Calculations on zinc-blende-phase ZnO alloyed with S on 2.08% of the anion sublattice (relaxed lattice, Zn48O47S simulation cell) with r2SCAN+rVV10 yield an effective coordination number of Zn of 4.0, a mean bond length of Zn of 1.970 Å, an effective coordination number of O of 4.0, a mean bond length of O of 1.968 Å, an effective coordination number of S of 4.0 and a mean bond length of S of 2.243 Å.
With r2SCAN+rVV10, we obtain for ZnO with 12.5% cation-site La doping compensated by 6.25% cation-site vacancies in the layered-hexagonal (h-BN-type) phase, layers held planar (zero external stress, random alloy modelled by one Zn39La6O48 SQS) an effective coordination number of Zn of 3.9, a mean bond length of Zn of 2.001 Å, an effective coordination number of La of 5.1, a mean bond length of La of 2.373 Å, an effective coordination number of O of 3.5 and a mean bond length of O of 2.020 Å.